According to PBEsol, the MnP-type NiSi (110) twin boundary with Zn in place of Ni (1.47 solute atoms per nm²) (remark: not checked against measurements) has a segregation energy from the same sort of site in bulk NiSi (negative if bound) at the most stable site of -0.50 eV.